Calculated properties

We ran PET-MAD-S 1.6+D3(BJ) (machine-learned potential) on In2Al2AsSb3 (P3m1) and found that its elastic tensor component C44 is 18.99 GPa, its Poisson's ratio νH in the Hill approximation is 0.298, its calculated Vickers hardness (empirical relation) is 3.633 GPa, its longitudinal wave speed cL in a polycrystal is 4.087 km/s, its vt (polycrystal) is 2.192 km/s and its Debye temperature from elastic wave velocities is 234.5 K.

When CdHg3ZnTe5 (R3m) is calculated with PBEsol, the elastic tensor component C44 is 13.44 GPa, the Poisson's ratio νH in the Hill approximation is 0.343, the longitudinal wave speed cL in a polycrystal is 2.976 km/s, the vt (polycrystal) is 1.456 km/s and the Debye temperature from elastic wave velocities is 151.6 K.

When MgCu2SnTe4 (I-42m) is calculated with PET-OMAD-S (machine-learned potential), the elastic tensor component C44 is 20.96 GPa, the Poisson's ratio νH in the Hill approximation is 0.345, the longitudinal wave speed cL in a polycrystal is 3.501 km/s, the vt (polycrystal) is 1.702 km/s and the Debye temperature from elastic wave velocities is 184.4 K.

When Al2CS (I-42d) is calculated with PET-OMat-S+D3(BJ) (machine-learned potential), the elastic tensor component C44 is 98.45 GPa, the Poisson's ratio νH in the Hill approximation is 0.256, the longitudinal wave speed cL in a polycrystal is 8.804 km/s, the vt (polycrystal) is 5.045 km/s and the Debye temperature from elastic wave velocities is 675.3 K.

When CaCrO4 (I41/amd) is calculated with PET-OMAD-S (machine-learned potential), the elastic tensor component C44 is 32.39 GPa, the Poisson's ratio νH in the Hill approximation is 0.316, the longitudinal wave speed cL in a polycrystal is 6.042 km/s, the vt (polycrystal) is 3.132 km/s and the Debye temperature from elastic wave velocities is 438.6 K.

When BaPtF (R-3m) is calculated with PET-MAD-S 1.6 (machine-learned potential), the elastic tensor component C44 is 27.63 GPa, the Poisson's ratio νH in the Hill approximation is 0.336, the longitudinal wave speed cL in a polycrystal is 3.877 km/s, the vt (polycrystal) is 1.928 km/s and the Debye temperature from elastic wave velocities is 225.9 K.

When BaMnGa2Ge (P4/mmm) is calculated with MACE-MPA-0 (machine-learned potential), the elastic tensor component C44 is 13.91 GPa, the Poisson's ratio νH in the Hill approximation is 0.271, the longitudinal wave speed cL in a polycrystal is 3.986 km/s, the vt (polycrystal) is 2.233 km/s and the Debye temperature from elastic wave velocities is 262.6 K.

We ran PBEsol on LiMgZrAu (F-43m) and found that its elastic tensor component C44 is 81.23 GPa, its Poisson's ratio νH in the Hill approximation is 0.242, its longitudinal wave speed cL in a polycrystal is 4.764 km/s, its vt (polycrystal) is 2.780 km/s and its Debye temperature from elastic wave velocities is 353.9 K.

When CaHf2Pt2 (I4/mmm) is calculated with PET-OMat-S (machine-learned potential), the elastic tensor component C44 is 30.18 GPa, the Poisson's ratio νH in the Hill approximation is 0.353, the longitudinal wave speed cL in a polycrystal is 3.672 km/s, the vt (polycrystal) is 1.752 km/s and the Debye temperature from elastic wave velocities is 206.5 K.

We ran SevenNet-0 (machine-learned potential) on K2NaNbSe4 (I-42m) and found that its elastic tensor component C44 is 0.36 GPa and its Poisson's ratio νH in the Hill approximation is 0.397.

When tantalum tetratelluride (TaTe4) (P4/mcc) is calculated with r2SCAN, the elastic tensor component C44 is 14.55 GPa, the Poisson's ratio νH in the Hill approximation is 0.241, the longitudinal wave speed cL in a polycrystal is 3.046 km/s, the vt (polycrystal) is 1.779 km/s and the Debye temperature from elastic wave velocities is 188.4 K.

When KSrHgP (F-43m) is calculated with PBEsol, the elastic tensor component C44 is 20.64 GPa, the Poisson's ratio νH in the Hill approximation is 0.248, the longitudinal wave speed cL in a polycrystal is 3.376 km/s, the vt (polycrystal) is 1.955 km/s and the Debye temperature from elastic wave velocities is 214.4 K.

When Pt3Ni2Au (P4/mmm) is calculated with EAM (force field), the elastic tensor component C44 is 59.69 GPa, the Poisson's ratio νH in the Hill approximation is 0.400, the longitudinal wave speed cL in a polycrystal is 3.796 km/s, the vt (polycrystal) is 1.548 km/s and the Debye temperature from elastic wave velocities is 217.7 K.

When strontium magnesium fluoride (SrMgF4) (I4_1/a) is calculated with HSE06 (remark: doubtful: the cell is unstable against strain in DFT), the elastic tensor component C44 is 22.56 GPa, the Poisson's ratio νH in the Hill approximation is 0.358, the longitudinal wave speed cL in a polycrystal is 4.924 km/s, the vt (polycrystal) is 2.313 km/s and the Debye temperature from elastic wave velocities is 318.8 K.

We ran PET-OMAD-S (machine-learned potential) on BaMg2H6 (P4/mmm) and found that its elastic tensor component C44 is 14.14 GPa, its Poisson's ratio νH in the Hill approximation is 0.275, its longitudinal wave speed cL in a polycrystal is 5.199 km/s, its vt (polycrystal) is 2.898 km/s and its Debye temperature from elastic wave velocities is 402.8 K.

When Sn2ZrS4Se2 (P3m1) is calculated with MACE-MPA-0+D3(BJ) (machine-learned potential), the elastic tensor component C44 is 10.22 GPa and the Poisson's ratio νH in the Hill approximation is 0.247.

We ran PET-OMAD-S (machine-learned potential) on HfScZnGa (F-43m) and found that its elastic tensor component C44 is 76.37 GPa and its Poisson's ratio νH in the Hill approximation is 0.315.

We ran PBEsol on NaLaIn2Cl6 (R3) and found that its elastic tensor component C44 is 6.12 GPa, its Poisson's ratio νH in the Hill approximation is 0.362, its longitudinal wave speed cL in a polycrystal is 2.588 km/s, its vt (polycrystal) is 1.204 km/s and its Debye temperature from elastic wave velocities is 128.7 K.

We ran SevenNet-l3i5 (machine-learned potential) on Ba2PtZnN (P4/mmm) and found that its elastic tensor component C44 is 19.59 GPa, its Poisson's ratio νH in the Hill approximation is 0.260, its longitudinal wave speed cL in a polycrystal is 3.619 km/s, its vt (polycrystal) is 2.060 km/s and its Debye temperature from elastic wave velocities is 231.3 K.

We ran SevenNet-0 (machine-learned potential) on NbAuLi (Cmme) (remark: doubtful: it relaxed to a cell whose proportions differ from the given one's by over 8%) and found that its elastic tensor component C44 is 36.16 GPa and its Poisson's ratio νH in the Hill approximation is 0.413.

We ran PBEsol on Ga4P2BiSb (P-4m2) and found that its elastic tensor component C44 is 38.87 GPa, its Poisson's ratio νH in the Hill approximation is 0.273, its longitudinal wave speed cL in a polycrystal is 4.287 km/s, its vt (polycrystal) is 2.395 km/s and its Debye temperature from elastic wave velocities is 272.5 K.

We ran MACE-MPA-0 (machine-learned potential) on Be2Mg3Se5 (R3m) and found that its elastic tensor component C44 is 15.05 GPa, its Poisson's ratio νH in the Hill approximation is 0.330, its longitudinal wave speed cL in a polycrystal is 4.969 km/s, its vt (polycrystal) is 2.502 km/s and its Debye temperature from elastic wave velocities is 293.4 K.

We ran PBEsol on ordered In0.25Ga0.75Sb (R3m) and found that its elastic tensor component C44 is 24.12 GPa, its Poisson's ratio νH in the Hill approximation is 0.270, its calculated Vickers hardness (empirical relation) is 3.970 GPa, its longitudinal wave speed cL in a polycrystal is 3.861 km/s, its vt (polycrystal) is 2.166 km/s and its Debye temperature from elastic wave velocities is 230.9 K.

We ran PET-OMat-S (machine-learned potential) on Fe2CoPtNi2 (P4mm) and found that its elastic tensor component C44 is 91.60 GPa, its Poisson's ratio νH in the Hill approximation is 0.325, its longitudinal wave speed cL in a polycrystal is 4.909 km/s, its vt (polycrystal) is 2.498 km/s and its Debye temperature from elastic wave velocities is 363.4 K.

When SrAu2ZnSn (I-4m2) is calculated with PET-MAD-S 1.6 (machine-learned potential), the elastic tensor component C44 is 23.47 GPa, the Poisson's ratio νH in the Hill approximation is 0.383, the longitudinal wave speed cL in a polycrystal is 3.138 km/s, the vt (polycrystal) is 1.365 km/s and the Debye temperature from elastic wave velocities is 160.7 K.

We ran PET-OMat-S (machine-learned potential) on CaHfNbIr2 (I-4m2) and found that its elastic tensor component C44 is 35.36 GPa, its Poisson's ratio νH in the Hill approximation is 0.365, its longitudinal wave speed cL in a polycrystal is 4.137 km/s, its vt (polycrystal) is 1.910 km/s and its Debye temperature from elastic wave velocities is 230.1 K.

When Mg6AgSn (P4/mmm) is calculated with SevenNet-l3i5 (machine-learned potential), the elastic tensor component C44 is 10.48 GPa, the Poisson's ratio νH in the Hill approximation is 0.390, the longitudinal wave speed cL in a polycrystal is 4.045 km/s, the vt (polycrystal) is 1.718 km/s and the Debye temperature from elastic wave velocities is 207.2 K.

We ran PET-MAD-S 1.6 (machine-learned potential) on MgCdCu (P4/nmm) and found that its elastic tensor component C44 is 33.53 GPa, its Poisson's ratio νH in the Hill approximation is 0.334, its longitudinal wave speed cL in a polycrystal is 3.823 km/s, its vt (polycrystal) is 1.908 km/s and its Debye temperature from elastic wave velocities is 246.5 K.

We ran PET-OMat-S (machine-learned potential) on ScLaYAg (P4mm) and found that its elastic tensor component C44 is 30.53 GPa, its Poisson's ratio νH in the Hill approximation is 0.289, its longitudinal wave speed cL in a polycrystal is 3.282 km/s, its vt (polycrystal) is 1.788 km/s and its Debye temperature from elastic wave velocities is 197.1 K.

We ran PET-OMat-S (machine-learned potential) on LaHfIr2 (P4/mmm) and found that its elastic tensor component C44 is 30.57 GPa, its Poisson's ratio νH in the Hill approximation is 0.359, its longitudinal wave speed cL in a polycrystal is 3.708 km/s, its vt (polycrystal) is 1.739 km/s and its Debye temperature from elastic wave velocities is 214.4 K.

We ran PET-MAD-S 1.6 (machine-learned potential) on GeSi5C5Sn (P3m1) and found that its elastic tensor component C44 is 94.75 GPa, its Poisson's ratio νH in the Hill approximation is 0.242, its calculated Vickers hardness (empirical relation) is 15.91 GPa, its longitudinal wave speed cL in a polycrystal is 8.503 km/s, its vt (polycrystal) is 4.958 km/s and its Debye temperature from elastic wave velocities is 702.7 K.

When SrCa2SnO (P4/mmm) is calculated with LDA, the elastic tensor component C44 is 47.00 GPa, the Poisson's ratio νH in the Hill approximation is 0.188, the longitudinal wave speed cL in a polycrystal is 5.397 km/s, the vt (polycrystal) is 3.346 km/s and the Debye temperature from elastic wave velocities is 388.8 K.